DFT results

- Mo(110) surface reaction step MoO2Cl2(s) + AlH2(s) → AlH2Cl(s) + MoO2Cl(s), with (s) denoting an adsorbed surface species: r²SCAN+rVV10//rev-vdW-DF2 (remark: the same calculation in rev-vdW-DF2 missed its lab check; close to its periodic image, so may depend on the cell's size; only an estimate, as no saddle converged) energy barrier measured from the isolated adsorbed reactants 0.59 eV
- the reaction Ru(dmbd)(CO)3* + O* → Ru(dmbd)(CO)2* + CO2* on Ru(0001), dmbd: 2,3-dimethylbutadiene: optB88-vdW//rev-vdW-DF2 (remark: the same calculation in rev-vdW-DF2 missed its lab check; a ligand is bound by another atom than usual; only an estimate, as no saddle converged) energy barrier measured from the isolated adsorbed reactants 1.86 eV